Computed values

PBEsol (partly with r2SCAN force constants) + T-matrix and Boltzmann transport predicts that interstitial Na in 3C-SiC (space group F-43m) (charge +1, no free-carrier scattering, 1e20 defects/cm³, 300 K, relaxation-time approximation) (remark: the same calculation in r2SCAN missed its lab check on dopants that give free carriers; the defect's scattering is probably a little low; may not be converged in the phonon mesh) has a frequency at which the cumulative κL reaches 50% of its total of 3.3 THz and a mean free path below which phonons carry 50% of the heat of 980 nm.